crystal & space group & case & functional & density of states within about 0.2 eV of the Fermi level [states/eV per atom] \\
\hline
La₃Cu & No. 62 & (100) surface, 7.0 Å thick film & PBEsol & 1.316 \\
TaNbC2 & I41/amd & (101) surface, 8.0 Å film & r2SCAN & 0.350 \\